r2SCAN run on (11-20) TiP-type HfAs surface (P63/mmc, #194), thickness t = 9.4 Å finished: E_vac − EF = 3.93 eV
WC run on TeSe2 (C2, #5) (remark: doubtful: it includes the strain energy of another functional's geometry) finished: mixing energy relative to Te and Se in the P3121 structure = -25.25 meV per atom
HSE06@PBE run on InGaS2 (Pmn21), (100) surface, 5.7 Å film finished: electron affinity (EA) = 4.63 eV
PBE run on wulfenite (lead molybdate) (I41/a, #88), (001) facet, thickness t = 12.0 Å finished: theoretical smallest valence-to-conduction band gap at the same k-point = 2.623 eV